CdMg3CsSb3 (Pmm2, No. 25) | PBEsol | speed of sound (shear waves, polycrystal): 1.810 km/s | Debye temperature from elastic constants: 189.9 K
NiMnSrGe2 (F222, No. 22), F222 order | PET-OMat-S (machine-learned potential) | speed of sound (shear waves, polycrystal): 2.387 km/s | Debye temperature from elastic constants: 295.3 K
SnThTe3 (P21/m, No. 11) | r²SCAN | speed of sound (shear waves, polycrystal): 1.791 km/s | Debye temperature from elastic constants: 180.8 K
YAl (Cmcm) | HSE06 (remark: doubtful: it relaxed to a cell whose proportions differ from the given one's by over 8%) | speed of sound (shear waves, polycrystal): 2.456 km/s | Debye temperature from elastic constants: 277.7 K
SrCaNI (P63mc) | r²SCAN | speed of sound (shear waves, polycrystal): 2.634 km/s | Debye temperature from elastic constants: 297.8 K
IrTa (Cmcm, No. 63) | r²SCAN | speed of sound (shear waves, polycrystal): 2.341 km/s | Debye temperature from elastic constants: 307.7 K
Ga2K2IBr5 (P1, No. 1) | PBEsol | speed of sound (shear waves, polycrystal): 1.165 km/s | Debye temperature from elastic constants: 121.5 K
TiZr3Sb4 (P-3m1, No. 164) | MACE-MPA-0 (machine-learned potential) | speed of sound (shear waves, polycrystal): 2.673 km/s | Debye temperature from elastic constants: 307.7 K
Cu3V (Pmmn, No. 59) | HSE06 | speed of sound (shear waves, polycrystal): 2.712 km/s | Debye temperature from elastic constants: 394.7 K
CuHf3 (P4/mmm, No. 123) | r²SCAN | speed of sound (shear waves, polycrystal): 2.054 km/s | Debye temperature from elastic constants: 254.2 K
PdRb2SSe (C2/m, No. 12), C2/m order with 50% unlike pairs | PET-MAD-S 1.6 (machine-learned potential) | speed of sound (shear waves, polycrystal): 1.913 km/s | Debye temperature from elastic constants: 209.4 K
SnZnAg2S4 (Ama2, No. 40) | MACE-MPA-0 (machine-learned potential) | speed of sound (shear waves, polycrystal): 1.764 km/s | Debye temperature from elastic constants: 206.3 K
Al3Pd2U (P6/mmm, No. 191) | PBEsol (remark: not the ground state) | speed of sound (shear waves, polycrystal): 2.865 km/s | Debye temperature from elastic constants: 368.9 K
Ir4NbMg3 (I4/mmm, No. 139) | PET-OMat-S (machine-learned potential) | speed of sound (shear waves, polycrystal): 2.584 km/s | Debye temperature from elastic constants: 344.4 K
HgMg3TeSe3 (Imm2, No. 44) | PET-OMat-S (machine-learned potential) | speed of sound (shear waves, polycrystal): 1.768 km/s | Debye temperature from elastic constants: 191.2 K
In3MnSr (Pm-3m, No. 221) | PBEsol | speed of sound (shear waves, polycrystal): 2.038 km/s | Debye temperature from elastic constants: 229.1 K
PdCoCaGe2 (I-4m2, No. 119) | PBEsol | speed of sound (shear waves, polycrystal): 2.560 km/s | Debye temperature from elastic constants: 330.9 K
Fe6IrSi (R-3m), on the lattice of Fe6IrGa | PBEsol | speed of sound (shear waves, polycrystal): 2.696 km/s | Debye temperature from elastic constants: 395.0 K
InSc2Y2N5 (C2, No. 5) | MACE-MPA-0 (machine-learned potential) | speed of sound (shear waves, polycrystal): 4.546 km/s | Debye temperature from elastic constants: 635.5 K
PbBa3O4 (Cmmm, No. 65) | LDA | speed of sound (shear waves, polycrystal): 2.330 km/s | Debye temperature from elastic constants: 289.8 K
Ni3Pt2Mo3Mn2 (P4/mmm, No. 123), on the lattice of Mn2Fe3Pt2Ni3 | r²SCAN (remark: doubtful) | speed of sound (shear waves, polycrystal): 2.839 km/s | Debye temperature from elastic constants: 406.1 K
CoPdZrSi2 (C2) | PET-OMat-S (machine-learned potential) | speed of sound (shear waves, polycrystal): 3.141 km/s | Debye temperature from elastic constants: 426.3 K
SnAlCo4Mn2 (R-3m, No. 166), on the lattice of Mn2Co4AlGe | r²SCAN | speed of sound (shear waves, polycrystal): 3.801 km/s | Debye temperature from elastic constants: 560.5 K
Au3Mn (I4/mmm, No. 139) | PBEsol (remark: not the ground state) | speed of sound (shear waves, polycrystal): 1.459 km/s | Debye temperature from elastic constants: 193.5 K
LiBaSi (P63/mmc, No. 194) | PBEsol (remark: doubtful) | speed of sound (shear waves, polycrystal): 1.356 km/s
Hf2SnGeO8 (Cmmm) | r²SCAN | speed of sound (shear waves, polycrystal): 3.778 km/s | Debye temperature from elastic constants: 554.3 K
Rb2SiSb2 (Ibam) | PBEsol | speed of sound (shear waves, polycrystal): 1.341 km/s | Debye temperature from elastic constants: 132.8 K
Mg3AuRh4 (I4/mmm, No. 139) | PET-MAD-S 1.6 (machine-learned potential) | speed of sound (shear waves, polycrystal): 2.579 km/s | Debye temperature from elastic constants: 349.1 K
Zn2SnCdTe4 (Ama2, No. 40) | SevenNet-l3i5 (machine-learned potential) | speed of sound (shear waves, polycrystal): 1.137 km/s | Debye temperature from elastic constants: 117.3 K
Al4InP4N (Imm2, No. 44) | SOGGA11 | speed of sound (shear waves, polycrystal): 3.594 km/s | Debye temperature from elastic constants: 448.1 K
TlHF2 (P63/mmc, No. 194) | r²SCAN (remark: doubtful: two programs disagree under PBEsol) | speed of sound (shear waves, polycrystal): 0.546 km/s | Debye temperature from elastic constants: 69.17 K
GaCuS2 (Ima2, No. 46) | SevenNet-0 (machine-learned potential) | speed of sound (shear waves, polycrystal): 2.402 km/s | Debye temperature from elastic constants: 299.4 K [experiment: GaCuS2 (I-42d): Debye temperature = 356 K (T to 0 K limit)]